Calculated properties

luzonite-type AlAs4Ga3, Ge_As, ordered alloy
functional: r2SCAN meta-GGA
unpaired electrons (charge 0): 1
unpaired electrons (charge -1): 0.0
local moment on the Ge atom (charge 0, in its PAW sphere): 0.16 μB

Al8As7Sb in No. 216, Sn_Al, ordered-alloy host, Wyckoff position 16e, coordinated by 4 As atoms (mean bond length 2.48 Å)
functional: r2SCAN meta-GGA
unpaired electrons (charge +1): 0.0
unpaired electrons (charge 0): 1

YAG (Al5O12Y3) in No. 230, Ba_Al, 24d site, 4-fold O coordination, mean distance 1.77 Å
functional: r2SCAN meta-GGA
remark: a lower state may be missing
unpaired electrons (charge +3): 0.0
unpaired electrons (charge 0): 1
unpaired electrons (charge -1): 0.0

MgO2Zn in No. 26, Cr_Zn, ordered alloy
functional: r2SCAN meta-GGA
unpaired electrons (charge +2): 2
unpaired electrons (charge +1): 3
unpaired electrons (charge 0): 4
local moment on the Cr atom (charge +2, in its PAW sphere): 1.79 μB
local moment on the Cr atom (charge +1, in its PAW sphere): 2.56 μB
local moment on the Cr atom (charge 0, in its PAW sphere): 3.22 μB

MgSe4Zn3 in No. 215, N_i, ordered alloy
functional: r2SCAN meta-GGA
remark: the spin is unsure; a lower state may be missing
unpaired electrons (charge +1): 2
unpaired electrons (charge 0): 1
unpaired electrons (charge -1): 0.0
local moment on the N atom (charge +1, in its PAW sphere): 0.64 μB
local moment on the N atom (charge 0, in its PAW sphere): 0.51 μB

molybdite (MoO3), W_i
functional: r2SCAN+rVV10
remark: the spin is unsure; a lower state may be missing
unpaired electrons (charge +6): 0.0
unpaired electrons (charge +5): 1
unpaired electrons (charge +4): 0.0
unpaired electrons (charge +3): 1
unpaired electrons (charge +1): 3
unpaired electrons (charge 0): 0.0

AlAs4In3 in No. 215, Ag_In, ordered alloy
functional: r2SCAN+rVV10
remark: the spin is unsure
unpaired electrons (charge -1): 1
unpaired electrons (charge -2): 0.0
local moment on the Ag atom (charge -1, in its PAW sphere): 0.13 μB

HfZrO4 in P21, interstitial Ag, an ordered alloy
functional: r2SCAN meta-GGA
remark: the spin is unsure; a lower state may be missing
unpaired electrons (charge +3): 0.0
unpaired electrons (charge +2): 1
unpaired electrons (charge +1): 0.0
local moment on the Ag atom (charge +2, in its PAW sphere): 0.35 μB